Calculated properties

Formula, Symmetry, Case, Functional, Remark, Result
ZnInGaO4, R3m, Au on Zn's site, HSE06, -, "nearest-neighbour distance d_NN of Au (neighbour: O), charge -1 1.96 Å; Au off-site displacement, q = -1 0.84 Å"
Ti at the Σ5 symmetric tilt grain boundary with [001] tilt axis and (310) GB plane in bcc Mo, -, "on the most open Mo site of the GB, 1 solute/0.78 nm²", r2SCAN, this method missed its lab check, "solute binding energy relative to a substitutional site in bulk Mo, negative if bound 0.12 eV"
H-terminated Si0.5Ge0.5(100)-(2×1) (one H per dimer atom), -, "aniline adsorbed, cell footprint 1.22 nm², gas pressure set to 10 Pa", transition-state theory on r2SCAN+rVV10, not checked against measurements; one random arrangement of the alloy, "log10 θ_eq of the intact molecule at 250 °C, neglecting reactions -9.0"
"methylated a-SiO2 representing SiOCH, with surface densities of 2.8 nm⁻² for Si-CH3 and 1.4 nm⁻² for OH", -, "H2 adsorbed on a full inhibitor layer of octylphosphonic acid (bound by OctPO3H2 + OH* → PC8H18O3* + H2O; 0.7 per nm²), cell footprint 1.45 nm², gas pressure set to 10 Pa", transition-state theory on rev-vdW-DF2//r2SCAN+rVV10, r2SCAN+rVV10 missed its lab check on layers' densities and losses; one patch of a glass that a learned potential made; the slab may have a lower form, "log10 θ_eq of the intact molecule at 250 °C, neglecting reactions -7.5"
gas-phase dissociative ionization e⁻ + nHexNH2 → CH3CH2CH2CH2CH2CHNH2⁺ + H + 2 e⁻, -, parent molecule: hexylamine, ωB97M-V//ωB97X-D3(BJ), -, thermodynamic energy threshold E_thr at 0 K 9.29 eV
c-Si, -, "nearest-neighbor Ga_Si–In_Si pair, charge -1, spin 1/2, about C3v symmetry, nucleus: Si with 4 Si at 2.35 to 2.36 Å, 7.94 Å from the atom with the most spin, mean of 3 alike", HSE06, the isotropic part lacks core polarization, weakest principal silicon-29 hyperfine coupling -6.87 MHz; ²⁹Si principal hyperfine coupling constant (intermediate in magnitude) -7.15 MHz; ²⁹Si principal hyperfine coupling constant of largest magnitude -11.5 MHz
amorphous Si28B24N54C8H10 cell representing SiBCN with 8 at.% H, -, "reaction B-N + HF → B-F + H-N of one molecule with one B-N bond, for a typical B–N bond of 1.51 Å, with 2 N and 1 C neighbors on the attacked B and 1 B and 2 Si on the leaving N, whose other bonds make angles of 124° and 140° with this bond", transition-state theory on r2SCAN+rVV10, not checked against measurements; the glass is a bond-switching model; this glass's gap and easiest reactions may be those of defects; the attacked bond doesn't fully break; no tunnelling or back reaction, "log10 rate coefficient (s⁻¹, molecule already at the bond, 400 °C) 10.4; log10 per-bond rate (s⁻¹, equilibrated with 1 bar of gas, 400 °C) 0.7; log10 rate coefficient (s⁻¹, molecule already at the bond, 900 °C) 11.6; log10 per-bond rate (s⁻¹, equilibrated with 1 bar of gas, 900 °C) 2.9"
CHNH2 adsorbed on Si-terminated tetragonal WSi2(112), -, -, r2SCAN+rVV10//rev-vdW-DF2, the same calculation in rev-vdW-DF2 missed its lab check; the surface itself rearranges, "formation energy taking CH4(g), NH3(g) and H2(g) as reference states 1.22 eV"
gaseous RhH2F⁻, -, "doublet, anion of: fluorodihydridorhodium", ωB97X-D3(BJ), -, harmonic wavenumber of normal mode 1 of 6 in order of increasing frequency 213 cm^-1; harmonic wavenumber of normal mode 2 of 6 in order of increasing frequency 390 cm^-1; harmonic wavenumber of normal mode 3 of 6 in order of increasing frequency 398 cm^-1; harmonic wavenumber of normal mode 4 of 6 in order of increasing frequency 752 cm^-1; harmonic wavenumber of normal mode 5 of 6 in order of increasing frequency 2026 cm^-1; harmonic wavenumber of normal mode 6 of 6 in order of increasing frequency 2113 cm^-1
MoO2Cl2* decomposition to MoOCl2* + O* over Mo/N-terminated β-Mo2N(001), -, -, rev-vdW-DF2, it probably has a faster way to split, "d(Mo–O) at the transition state for the bond being cleaved 3.31 Å; ν‡ (magnitude of the imaginary frequency, fixed slab) 96 cm^-1; net Bader charge on the adsorbate in the activated complex -1.81 e; ZPE(TS) − ZPE(reactant state) -0.04 eV"
an isolated pair of neutral Fe and La atoms, -, "lowest electronic state found, relative to the separate atoms", scalar-relativistic r2SCAN, not checked against measurements; r2SCAN's free La atom has a configuration that isn't the lowest in CCSD(T), interatomic potential at 1 Å 131.7 eV; interatomic potential at 1.1 Å 76.91 eV; interatomic potential at 1.2 Å 44.51 eV; interatomic potential at 1.3 Å 24.92 eV; interatomic potential at 1.4 Å 12.88 eV; interatomic potential at 1.5 Å 5.541 eV
an isolated pair of neutral As and Lu atoms, -, "lowest electronic state found, spin-unrestricted", scalar-relativistic r2SCAN, -, net number of unpaired electrons at 0.8 Å 2; net number of unpaired electrons at 0.9 Å 2; net number of unpaired electrons at 1 Å 2; net number of unpaired electrons at 1.1 Å 2; net number of unpaired electrons at 1.2 Å 2; net number of unpaired electrons at 1.3 Å 0.00